Simulation summary

Formula, Space group, Theory, Bulk elastic modulus [GPa], measured
CsMgCl3, R-3m, SevenNet-0 (machine-learned potential), 20, -
B1 zirconium(IV) carbide, -, PBEsol, 237, bulk modulus 206 GPa (298 K)
Janus PtSSe, -, PBE+D3(BJ), 68, -
Al3P2As, Cc, PET-MAD-S 1.6 (machine-learned potential), 75, -